Compound, Space group, Theory, Remark, Energy of mixing from PtIn2 and PtMg2 in the Fm-3m structure [meV/atom]
Pt4Mg3In5, P-43m, WC, doubtful: it includes the strain energy of another functional's geometry, -33.94